Relaxed structures from a DFT study of interstitial H near the interface of amorphous Y2O3 on amorphous SiO2

They can include metastable forms and reference structures, such as a clean host or a free molecule. Learned potentials proposed many of the starting structures, and made any amorphous part.

A periodic cell (HO130Si35Y40, charge -2, net moment 1 μB), relaxed in r2SCAN:
206
Lattice="11 0 0 0 11 0 0 0 24.2653" pbc="T T T"
Si 1.266 5.827 0.17
Si 4.361 0.888 0.517
O 10.798 5.227 0.501
Y 9.115 6.683 0.503
Y 7.366 9.633 0.468
O 10.502 2.26 0.552
O 7.01 7.517 0.604
O 1.306 7.377 0.689
O 5.8 0.347 0.943
O 8.779 0.271 1.001
O 2.421 5.088 1.032
O 5.54 4.535 1.234
Y 5.19 6.659 1.195
O 9.188 8.6 1.486
O 3.356 1.573 1.621
O 8.001 3.065 1.681
O 3.856 8.344 1.691
O 0.911 10.991 1.83
Y 3.801 3.707 2.204
Y 10.156 3.944 2.358
O 8.7 5.869 2.434
O 6.803 9.631 2.548
Y 7.195 1.05 2.673
Y 2.157 7.053 2.809
Y 10.245 10.009 2.836
O 5.62 2.626 3.111
Y 6.988 4.405 3.227
Y 7.665 7.766 3.196
O 5.948 6.431 3.304
Y 1.951 1.058 3.407
O 0.506 2.768 3.565
O 3.388 5.268 3.651
O 0.54 5.636 3.652
O 0.764 8.544 3.683
Y 4.88 9.44 3.768
O 8.918 0.501 3.95
O 8.843 3.755 4.363
O 6.162 0.319 4.527
O 3.42 7.92 4.476
O 9.099 8.773 4.457
O 3.377 10.767 4.514
O 3.037 2.589 4.704
Y 10.439 7.084 4.853
O 0.719 0.283 5.037
Y 1.735 4.347 5.003
Y 10.007 1.948 5.23
Y 5.128 2.118 5.201
Y 4.644 6.21 5.245
O 6.016 4.281 5.344
O 6.371 8.376 5.254
Y 1.947 9.316 5.424
Y 7.758 10.245 5.532
O 9.086 6.28 6.331
O 0.532 3.206 6.454
Y 7.932 4.441 6.501
O 0.771 7.616 6.453
O 8.182 2.214 6.643
O 3.059 5.365 6.56
Y 2.029 1.422 6.692
O 4.228 1.529 7.154
H 0.031 1.125 7.334
O 4.121 8.178 7.344
Y 6.422 8.002 7.508
O 2.059 10.363 7.484
O 6.45 10.456 7.474
O 6.574 5.82 7.92
Y 2.3 6.956 7.918
Y 9.896 6.718 8.312
Y 10.884 10.252 8.296
Y 7.585 1.142 8.419
O 8.56 8.649 8.356
Y 4.267 10.255 8.364
Y 10.856 3.122 8.582
O 9.023 4.499 8.578
O 0.781 5.307 8.72
Y 4.198 2.9 8.813
O 2.048 2.223 8.939
O 0.423 8.219 9.033
O 9.653 1.262 9.225
O 6.42 2.886 9.438
O 5.74 8.696 9.554
Y 7.206 4.937 9.788
O 4.497 1.071 9.902
O 2.659 6.992 10.244
O 3.119 9.721 10.342
O 0.577 10.71 10.348
O 8.551 6.817 10.374
Y 7.696 9.005 10.357
O 7.588 0.163 10.575
O 3.566 4.12 10.652
Y 1.563 5.164 10.664
Y 2.456 0.803 10.827
O 0.12 3.383 10.959
Y 1.183 8.626 10.959
O 5.467 5.942 11.073
Y 4.435 8.017 11.154
Y 9.74 0.719 11.251
Y 6.042 1.595 11.468
O 10.936 6.493 11.501
O 9.727 9.376 11.623
Si 9.352 6.356 11.707
Si 4.614 4.739 11.758
O 8.696 4.863 11.905
O 8.187 2.272 12.151
O 5.577 3.588 12.276
O 6.288 8.979 12.44
O 0.812 1.432 12.478
Si 0.438 2.978 12.5
O 4.033 0.927 12.577
O 2.957 8.423 12.843
Si 8.66 3.577 12.931
O 3.626 5.501 12.912
O 1.601 4.038 12.984
O 8.889 7.291 12.985
Si 9.479 8.807 13.107
O 10.17 3.306 13.459
Si 2.33 5.22 13.836
Si 6.799 9.709 13.779
O 8.444 9.849 13.797
O 6.156 0.245 13.868
O 10.917 8.721 13.855
Si 4.503 0.486 14.028
O 1.257 6.435 14.022
O 7.805 4.034 14.207
Si 3.377 8.63 14.366
O 3.995 10.086 14.62
Si 0.785 7.761 14.839
O 4.41 7.494 14.947
O 4.068 1.56 15.171
O 6.79 6.298 15.185
O 6.536 8.918 15.18
O 2.075 8.561 15.338
O 2.662 4.787 15.352
Si 7.314 4.814 15.504
Si 5.864 7.53 15.661
O 0.053 4.268 15.953
O 6.075 3.99 16.119
O 10.928 7.452 16.168
Si 1.61 4.187 16.422
O 1.936 2.619 16.498
Si 3.309 1.784 16.577
O 8.551 4.844 16.575
O 9.358 2.328 16.825
Si 9.806 3.88 16.916
O 2.826 0.433 17.313
O 6.849 1.716 17.307
O 5.772 7.458 17.3
Si 5.88 3.039 17.392
O 4.329 2.65 17.485
O 9.07 8.51 17.642
Si 10.557 7.889 17.674
O 1.702 5.005 17.826
Si 8.374 1.59 17.883
O 4.157 9.336 17.929
O 8.919 0.096 18.116
O 6.776 9.723 18.084
Si 5.564 8.685 18.344
O 10.35 4.063 18.446
O 0.531 8.95 18.42
Si 8.32 9.652 18.496
O 10.607 6.574 18.58
Si 3.442 10.635 18.56
O 6.312 3.858 18.723
Si 0.422 5.208 18.831
O 4.536 0.609 19.241
O 8.383 2.347 19.317
O 2.404 10.14 19.692
Si 7.17 3.216 19.945
O 5.586 8.443 19.945
Si 1.106 9.206 19.925
O 8.468 9.282 20.074
O 0.928 5.21 20.346
Si 5.005 1.119 20.7
O 6.193 2.211 20.731
O 1.371 7.803 20.705
O 0.051 10.056 20.816
O 7.74 4.384 20.872
O 3.325 6.093 21.024
Si 1.739 6.298 21.242
O 8.406 6.904 21.326
O 3.745 1.827 21.402
Si 5.443 9.186 21.414
O 5.602 10.806 21.393
Si 8.298 8.508 21.471
O 5.911 6.129 21.642
Si 7.451 5.665 21.821
Si 4.412 5.82 22.203
O 4.15 8.766 22.16
O 6.892 8.875 22.208
O 4.436 4.199 22.433
Si 10.718 10.032 22.415
O 9.431 8.98 22.564
Si 3.675 2.79 22.72
O 1.363 6.032 22.777
O 10.262 0.47 23.016
O 1.038 9.732 23.233
O 8.134 1.927 23.296
O 2.239 2.738 23.34
O 7.813 5.257 23.328
O 4.075 6.596 23.551
O 4.798 2.168 23.788
Y 2.895 8.692 23.952
O 3.392 10.876 24.015
Y 6.847 3.384 24.142
Y 1.291 0.938 24.239
Si 9.335 1.36 24.169

A periodic cell (HO130Si35Y40, charge +1), relaxed in r2SCAN:
206
Lattice="11 0 0 0 11 0 0 0 24.2653" pbc="T T T"
Si 1.23 5.902 0.143
Y 9.073 6.696 0.37
O 10.371 2.286 0.498
O 10.779 5.258 0.483
Y 7.288 9.639 0.476
Si 4.246 0.853 0.634
O 1.238 7.443 0.687
O 6.94 7.549 0.686
O 8.719 0.255 1.046
O 2.399 5.206 1.026
O 5.606 0.185 1.148
Y 5.1 6.652 1.142
O 5.496 4.541 1.206
O 9.155 8.571 1.424
O 3.241 1.563 1.725
O 7.921 3.04 1.682
O 3.816 8.375 1.674
O 0.752 0.091 1.877
Y 3.713 3.73 2.068
Y 10.032 3.941 2.203
O 8.615 5.784 2.269
Y 7.128 1.082 2.661
O 6.908 9.655 2.672
Y 2.064 7.105 2.805
Y 10.114 9.994 2.767
O 5.512 2.652 3.093
Y 7.653 7.673 3.092
Y 6.894 4.398 3.195
O 5.883 6.419 3.27
Y 1.823 1.082 3.449
O 0.434 2.871 3.541
O 3.311 5.217 3.634
Y 4.781 9.469 3.57
O 0.502 5.79 3.801
O 0.743 8.676 3.755
O 8.857 0.539 4.025
O 8.725 3.813 4.387
O 3.382 7.962 4.443
O 9.036 8.737 4.406
O 3.319 10.803 4.445
O 6.045 0.366 4.498
O 2.896 2.557 4.865
Y 1.68 4.403 5.017
Y 10.455 7.245 5.004
Y 9.968 2.117 5.111
Y 5.002 2.157 5.153
Y 4.585 6.236 5.161
O 6.259 8.331 5.242
O 0.665 0.411 5.315
Y 7.566 10.149 5.332
O 5.958 4.264 5.392
Y 1.996 9.382 5.459
O 9.056 6.377 6.428
Y 7.868 4.554 6.547
O 2.925 5.54 6.496
O 0.533 3.081 6.551
Y 2.073 1.489 6.726
O 0.673 7.953 6.677
O 8.703 2.469 6.946
O 4.253 1.563 7.228
O 4.13 8.263 7.383
O 6.653 10.51 7.389
Y 6.326 7.985 7.486
O 2.162 10.448 7.556
O 6.501 5.867 7.97
Y 2.326 7.051 7.987
Y 7.737 1.149 8.413
Y 9.937 6.824 8.406
O 8.986 8.967 8.433
Y 0.096 10.016 8.402
Y 4.34 10.328 8.398
Y 10.542 3.303 8.469
O 8.978 4.723 8.66
O 0.758 5.329 8.672
Y 4.438 2.903 8.898
O 9.98 1.097 8.986
O 2.142 2.144 9.101
O 6.604 2.91 9.227
O 0.589 8.135 9.249
O 5.865 8.796 9.516
H 1.561 2.597 9.737
Y 7.178 4.99 9.882
O 4.658 1.088 9.989
O 2.758 7.003 10.334
Y 7.829 9.117 10.336
O 8.549 6.921 10.388
O 3.281 9.72 10.351
O 7.775 0.287 10.482
O 0.776 10.636 10.457
O 3.577 4.193 10.577
Y 1.564 5.236 10.629
O 0.226 3.304 10.837
Y 2.689 0.676 11.044
O 5.483 6.037 11.05
Y 9.97 0.745 11.151
Y 4.584 8.097 11.181
Y 1.301 8.586 11.194
O 10.94 6.501 11.496
Y 6.226 1.534 11.579
O 9.765 9.464 11.645
Si 4.648 4.792 11.68
Si 9.356 6.422 11.716
O 5.731 3.635 11.925
O 8.705 4.921 11.876
O 8.336 2.301 12.078
Si 0.53 3.015 12.441
O 6.452 9.135 12.409
O 0.927 1.475 12.464
O 4.223 0.936 12.678
Si 8.733 3.616 12.895
O 1.67 4.115 12.858
O 3.091 8.531 12.852
O 3.773 5.427 12.953
O 8.941 7.355 12.998
Si 9.567 8.859 13.127
O 10.267 3.406 13.367
O 0.074 8.715 13.731
Si 2.42 5.216 13.821
Si 6.938 9.735 13.835
O 8.579 9.873 13.901
O 6.313 0.281 13.968
O 1.404 6.484 13.968
Si 4.662 0.502 14.154
O 7.827 3.998 14.152
Si 3.479 8.664 14.406
O 4.139 10.093 14.694
Si 0.879 7.783 14.816
O 4.473 7.481 14.93
O 4.178 1.586 15.243
O 6.817 6.248 15.165
O 6.62 8.864 15.16
O 2.672 4.735 15.324
O 2.15 8.601 15.331
Si 7.347 4.765 15.482
Si 5.925 7.493 15.666
O 0.078 4.211 15.935
O 6.115 3.922 16.082
O 10.955 7.507 16.096
Si 1.63 4.145 16.418
O 1.982 2.586 16.498
O 8.591 4.808 16.527
Si 3.366 1.785 16.635
O 9.362 2.29 16.822
Si 9.828 3.834 16.905
O 2.882 0.411 17.314
O 6.859 1.676 17.325
O 5.797 7.44 17.296
Si 5.922 3.021 17.398
O 4.363 2.667 17.549
Si 10.564 7.883 17.627
O 9.065 8.471 17.612
O 1.72 4.969 17.815
Si 8.39 1.544 17.889
O 4.155 9.3 17.969
O 8.942 0.051 18.098
O 6.778 9.702 18.077
O 10.359 4.032 18.434
Si 5.575 8.66 18.353
O 0.517 8.941 18.404
O 10.632 6.545 18.491
Si 8.326 9.617 18.476
Si 3.448 10.612 18.584
O 6.406 3.869 18.693
Si 0.427 5.184 18.802
O 4.517 0.591 19.294
O 8.399 2.276 19.339
O 2.374 10.147 19.692
Si 7.204 3.188 19.933
Si 1.088 9.2 19.906
O 5.61 8.424 19.959
O 8.466 9.251 20.062
O 0.888 5.214 20.335
Si 5.024 1.105 20.733
O 6.158 2.251 20.722
O 1.399 7.803 20.689
O 0.027 10.033 20.815
O 7.786 4.329 20.893
O 3.299 5.991 21.016
Si 1.723 6.289 21.213
O 8.4 6.872 21.302
Si 5.471 9.193 21.41
O 5.694 10.807 21.398
O 3.776 1.756 21.524
Si 8.292 8.475 21.45
O 5.891 6.059 21.575
Si 7.44 5.637 21.77
Si 4.408 5.761 22.174
O 4.157 8.836 22.163
O 6.897 8.828 22.229
Si 10.671 10.015 22.401
O 4.476 4.149 22.528
O 9.425 8.921 22.561
Si 3.687 2.746 22.806
O 1.338 6.093 22.766
O 10.162 0.44 23.019
O 7.958 1.813 23.346
O 7.76 5.28 23.311
O 0.987 9.773 23.25
O 2.256 2.747 23.453
O 4.07 6.604 23.485
O 4.768 2.13 23.945
Y 2.848 8.713 23.878
Y 6.785 3.416 24.086
O 3.273 10.89 24.085
Y 1.198 0.95 24.234
Si 9.231 1.317 24.155

A periodic cell (HO130Si35Y40, charge +2, net moment 1 μB), relaxed in r2SCAN:
206
Lattice="11 0 0 0 11 0 0 0 24.2653" pbc="T T T"
Si 1.264 5.892 0.14
O 10.358 2.22 0.367
O 10.809 5.216 0.409
Y 9.064 6.625 0.402
Y 7.275 9.546 0.431
Si 4.247 0.814 0.638
O 1.246 7.416 0.726
O 6.967 7.447 0.675
O 8.721 0.174 0.923
O 2.4 5.162 1.039
O 5.612 0.142 1.129
O 5.52 4.501 1.238
Y 5.11 6.62 1.168
O 9.169 8.487 1.44
O 3.269 1.539 1.742
O 7.965 2.999 1.695
O 3.839 8.345 1.683
O 0.759 0.115 1.83
Y 10.085 3.79 1.949
Y 3.728 3.704 2.102
O 8.673 5.66 2.338
Y 7.167 1.017 2.594
O 6.903 9.562 2.58
Y 10.158 9.947 2.699
Y 2.086 7.122 2.821
O 5.542 2.605 3.094
Y 6.904 4.357 3.184
Y 7.689 7.655 3.152
O 5.924 6.366 3.309
Y 1.813 1.079 3.432
O 0.31 2.861 3.524
Y 4.888 9.471 3.609
O 3.326 5.232 3.653
O 8.934 0.501 3.847
O 0.804 8.72 3.771
O 0.559 5.86 3.889
O 9.072 8.767 4.434
O 6.165 0.286 4.458
O 3.43 7.983 4.461
O 3.417 10.889 4.476
O 2.859 2.584 4.798
O 8.327 3.58 4.835
Y 1.657 4.411 5.036
Y 4.937 1.942 5.075
Y 9.975 1.941 5.129
Y 4.57 6.273 5.15
Y 10.494 7.297 5.064
O 6.32 8.344 5.231
O 0.688 0.412 5.294
O 5.989 4.184 5.447
Y 2.068 9.422 5.468
Y 7.754 10.276 5.454
O 2.937 5.525 6.539
O 9.175 6.27 6.468
O 0.416 3.079 6.556
O 8.691 0.995 6.733
O 0.685 8.073 6.716
Y 2.07 1.533 6.769
Y 7.782 4.62 6.833
O 4.262 1.571 7.178
O 4.061 8.308 7.386
O 6.329 10.447 7.375
Y 6.284 8.129 7.476
O 2.112 10.487 7.543
H 9.545 1.21 7.926
Y 2.303 7.088 8.033
O 6.673 6.066 8.087
Y 0.025 9.981 8.27
Y 7.245 1.098 8.383
O 8.865 8.94 8.389
Y 4.237 10.363 8.406
Y 9.893 6.802 8.471
O 6.6 3.232 8.573
Y 0.011 3.434 8.686
O 9.095 4.581 8.722
Y 4.34 3.031 8.789
O 0.849 5.462 8.815
O 9.989 1.28 8.856
O 2.15 2.284 8.956
O 0.509 8.206 9.274
O 5.821 8.884 9.562
O 4.879 1.235 9.875
Y 7.215 4.975 9.958
O 2.739 7.146 10.346
O 0.684 10.783 10.309
O 7.746 0.333 10.405
O 8.547 6.918 10.406
Y 7.797 9.112 10.357
O 3.219 9.919 10.404
O 3.564 4.284 10.57
Y 2.54 0.957 10.844
Y 1.607 5.373 10.831
O 0.182 3.49 10.975
Y 9.904 0.819 11.096
O 5.491 6.126 11.087
Y 4.545 8.201 11.2
Y 1.278 8.78 11.176
O 5.816 3.67 11.638
Si 4.677 4.836 11.639
O 10.921 6.614 11.573
Y 6.186 1.474 11.675
O 9.764 9.579 11.675
Si 9.342 6.481 11.768
O 8.711 4.975 11.95
O 8.307 2.35 12.043
O 0.834 1.503 12.415
O 6.423 9.245 12.388
Si 0.483 3.059 12.525
O 4.13 1.029 12.612
O 3.025 8.532 12.844
Si 8.703 3.635 12.925
O 1.677 4.079 12.992
O 3.814 5.343 12.985
O 8.855 7.467 12.98
Si 9.537 8.943 13.151
O 10.209 3.394 13.465
O 0.03 8.714 13.763
Si 6.891 9.809 13.837
O 6.218 0.351 13.931
Si 2.47 5.197 13.902
O 8.532 9.966 13.903
O 1.452 6.476 13.976
Si 4.543 0.559 14.094
O 7.716 3.979 14.131
Si 3.43 8.687 14.39
O 4.075 10.134 14.628
Si 0.868 7.766 14.817
O 4.449 7.515 14.893
O 6.795 6.273 15.123
O 6.576 8.906 15.134
O 4.068 1.633 15.191
O 2.118 8.617 15.335
O 2.71 4.771 15.42
Si 7.308 4.787 15.472
Si 5.9 7.516 15.633
O 0.089 4.262 15.961
O 6.077 3.971 16.105
O 10.961 7.437 16.096
Si 1.628 4.178 16.482
O 8.583 4.821 16.475
Si 3.327 1.8 16.629
O 1.946 2.611 16.551
O 9.367 2.31 16.808
Si 9.819 3.859 16.898
O 2.874 0.41 17.291
O 6.864 1.693 17.279
O 5.786 7.441 17.26
Si 5.912 3.025 17.393
O 4.357 2.653 17.528
Si 10.575 7.864 17.617
O 9.088 8.482 17.581
Si 8.391 1.545 17.859
O 1.699 4.986 17.884
O 4.166 9.31 17.931
O 8.938 0.049 18.063
O 6.785 9.687 18.063
Si 5.574 8.653 18.329
O 10.313 4.055 18.441
O 0.571 8.911 18.352
O 10.602 6.56 18.535
Si 8.336 9.612 18.453
Si 3.456 10.615 18.556
O 6.391 3.845 18.705
Si 0.386 5.191 18.847
O 4.523 0.596 19.269
O 8.389 2.247 19.322
O 2.397 10.14 19.674
Si 7.202 3.155 19.931
O 5.593 8.397 19.933
Si 1.132 9.16 19.859
O 8.468 9.225 20.038
O 0.85 5.205 20.382
O 1.475 7.771 20.637
Si 5.023 1.081 20.72
O 6.162 2.221 20.733
O 0.042 9.953 20.767
O 7.798 4.288 20.89
O 3.316 5.912 21.029
Si 1.751 6.269 21.208
O 8.405 6.831 21.28
Si 8.294 8.435 21.419
Si 5.466 9.155 21.389
O 5.672 10.77 21.379
O 3.775 1.731 21.518
O 5.908 6.024 21.585
Si 7.457 5.596 21.764
Si 4.43 5.72 22.188
O 4.172 8.782 22.169
O 6.9 8.792 22.2
Si 10.68 9.945 22.345
O 9.429 8.868 22.535
O 4.518 4.108 22.561
Si 3.696 2.712 22.804
O 1.391 6.15 22.778
O 10.161 0.392 22.905
O 0.984 9.721 23.223
O 7.94 1.803 23.289
O 7.782 5.223 23.305
O 2.261 2.717 23.448
O 4.096 6.557 23.506
O 4.769 2.086 23.944
Y 2.859 8.669 23.874
Si 9.218 1.235 24.03
Y 6.757 3.381 24.055
O 3.266 10.853 24.092
Y 1.206 0.893 24.152

A periodic cell (HO130Si35Y40, net moment 1 μB), relaxed in r2SCAN:
206
Lattice="11 0 0 0 11 0 0 0 24.2653" pbc="T T T"
Si 1.271 5.871 0.174
Y 9.111 6.657 0.406
Y 7.352 9.614 0.439
O 10.443 2.269 0.529
O 10.821 5.228 0.512
Si 4.316 0.855 0.581
O 7.001 7.512 0.617
O 1.287 7.414 0.712
O 5.713 0.235 1.042
O 8.774 0.236 0.992
O 2.444 5.17 1.048
Y 5.17 6.651 1.148
O 5.541 4.531 1.218
O 9.202 8.547 1.432
O 3.316 1.559 1.681
O 7.965 3.029 1.667
O 3.87 8.352 1.677
O 0.848 0.052 1.863
Y 3.78 3.71 2.115
Y 10.084 3.915 2.274
O 8.653 5.788 2.315
Y 7.189 1.042 2.641
O 6.902 9.612 2.576
Y 2.144 7.056 2.808
Y 10.208 9.964 2.756
O 5.578 2.623 3.103
Y 7.694 7.691 3.123
Y 6.947 4.387 3.198
O 5.919 6.427 3.286
Y 1.904 1.075 3.438
O 0.476 2.817 3.575
Y 4.903 9.425 3.647
O 3.343 5.188 3.668
O 0.812 8.613 3.722
O 0.543 5.732 3.764
O 8.935 0.478 3.923
O 8.796 3.754 4.345
O 3.451 7.921 4.45
O 9.098 8.72 4.422
O 3.42 10.787 4.422
O 6.163 0.314 4.5
O 2.976 2.547 4.851
Y 1.676 4.328 5.008
Y 10.507 7.198 4.969
O 0.751 0.348 5.221
Y 9.953 1.984 5.16
Y 5.11 2.101 5.171
Y 4.608 6.183 5.196
O 6.377 8.351 5.262
O 5.996 4.283 5.378
Y 2.072 9.37 5.393
Y 7.735 10.207 5.449
O 9.264 6.169 6.401
Y 7.927 4.443 6.515
O 2.909 5.488 6.525
O 8.211 2.238 6.637
O 0.476 3.018 6.553
O 0.683 8.021 6.636
Y 2.099 1.447 6.726
O 4.287 1.508 7.18
O 4.136 8.216 7.377
Y 6.399 8.014 7.497
O 2.127 10.386 7.506
O 6.527 10.466 7.459
O 6.668 5.862 7.979
Y 2.31 7.039 7.978
Y 10.988 9.778 8.032
Y 7.659 1.127 8.36
Y 9.837 6.655 8.437
O 8.702 8.662 8.355
Y 4.316 10.306 8.374
Y 10.974 3.385 8.655
O 9.045 4.502 8.677
Y 4.268 2.909 8.822
O 0.848 5.391 8.796
O 2.073 2.224 8.922
O 9.878 1.421 9.19
O 0.435 8.09 9.191
H 10.707 0.87 9.335
O 6.483 2.857 9.371
O 5.785 8.782 9.553
O 4.528 1.095 9.915
Y 7.202 4.913 9.873
O 0.5 10.754 10.133
O 2.709 7.079 10.278
Y 7.752 9.017 10.345
O 8.537 6.833 10.43
O 3.099 9.79 10.354
O 7.731 0.2 10.506
O 3.595 4.179 10.624
Y 2.459 0.851 10.779
Y 1.632 5.291 10.8
O 0.232 3.497 10.983
Y 1.208 8.706 11.048
O 5.47 6.03 11.078
Y 4.481 8.103 11.172
Y 9.742 0.67 11.368
Y 6.087 1.592 11.465
O 10.927 6.532 11.574
Si 4.649 4.79 11.734
O 9.818 9.397 11.675
Si 9.346 6.381 11.769
O 8.711 4.876 11.939
O 8.238 2.269 12.144
O 5.696 3.647 12.11
O 0.777 1.43 12.401
O 6.347 9.072 12.39
Si 0.479 3.004 12.509
O 4.056 0.991 12.552
O 2.949 8.457 12.825
O 3.666 5.462 12.935
Si 8.684 3.577 12.955
O 8.862 7.336 13.02
O 1.664 3.997 13.059
Si 9.508 8.824 13.16
O 10.202 3.306 13.457
O 6.172 0.298 13.84
Si 6.829 9.766 13.765
O 8.481 9.928 13.771
Si 2.387 5.197 13.903
O 10.94 8.7 13.901
Si 4.51 0.531 14.009
O 1.324 6.431 14.025
O 7.806 4.007 14.213
Si 3.395 8.653 14.35
O 4.024 10.11 14.566
O 4.45 7.517 14.877
Si 0.83 7.738 14.874
O 6.576 8.93 15.132
O 4.052 1.584 15.151
O 6.808 6.302 15.15
O 2.113 8.568 15.34
O 2.697 4.805 15.426
Si 7.322 4.82 15.506
Si 5.893 7.544 15.625
O 0.068 4.286 15.975
O 6.076 4.005 16.112
O 10.984 7.409 16.197
O 1.931 2.619 16.502
Si 1.617 4.19 16.473
Si 3.308 1.791 16.575
O 8.563 4.862 16.563
O 9.355 2.341 16.812
Si 9.808 3.889 16.924
O 2.837 0.43 17.297
O 6.851 1.715 17.276
O 5.774 7.478 17.257
Si 5.886 3.039 17.379
O 4.333 2.657 17.47
O 9.092 8.505 17.617
Si 10.572 7.872 17.69
Si 8.374 1.581 17.861
O 1.694 4.987 17.885
O 4.172 9.357 17.925
O 8.932 0.089 18.074
O 6.792 9.718 18.064
Si 5.574 8.69 18.324
O 0.55 8.934 18.425
O 10.326 4.058 18.462
Si 8.338 9.649 18.471
O 10.594 6.568 18.61
Si 3.447 10.649 18.559
O 6.325 3.852 18.709
Si 0.397 5.196 18.869
O 4.513 0.646 19.253
O 8.368 2.305 19.311
O 2.412 10.147 19.69
Si 7.174 3.202 19.932
O 5.594 8.435 19.926
Si 1.128 9.197 19.924
O 8.481 9.281 20.054
O 0.883 5.204 20.392
Si 5.007 1.124 20.712
O 6.173 2.24 20.747
O 1.421 7.798 20.705
O 7.771 4.369 20.848
O 0.065 10.034 20.821
O 3.316 6.002 21.024
Si 1.741 6.287 21.245
O 8.414 6.9 21.308
Si 8.299 8.506 21.446
Si 5.45 9.187 21.389
O 5.633 10.804 21.366
O 3.757 1.796 21.477
O 5.911 6.099 21.596
Si 7.457 5.655 21.773
O 4.152 8.791 22.145
Si 4.427 5.781 22.185
O 6.892 8.858 22.194
Si 10.707 10.025 22.409
O 4.497 4.167 22.502
O 9.419 8.975 22.558
Si 3.7 2.769 22.779
O 1.37 6.082 22.795
O 10.243 0.472 23
O 8.062 1.864 23.306
O 7.804 5.255 23.293
O 1.012 9.742 23.262
O 2.273 2.76 23.431
O 4.087 6.598 23.51
O 4.801 2.138 23.878
Y 2.884 8.697 23.913
O 3.337 10.88 24.049
Si 9.3 1.333 24.146
Y 6.827 3.394 24.091
Y 1.261 0.947 24.238
